r²SCAN ΔSCF on r²SCAN+rVV10 geometries run on amorphous SiO2 with a surface OH density of 4.1 nm⁻², C atom (in a molecule with no bond to the surface; bonded to H, 2 C and Hf; one of 10 alike) of intact adsorbed HfCp2Cl2, coverage 0.69 per nm² (remark: its lab check passed, but had no case like this; one small patch, and a learned potential made the glass; the surface is metastable, as it has a lower form) finished: C 1s core-electron binding energy (CEBE) from the adsorbate-free substrate's vacuum level on a scale anchored to one measured line = 290.07 eV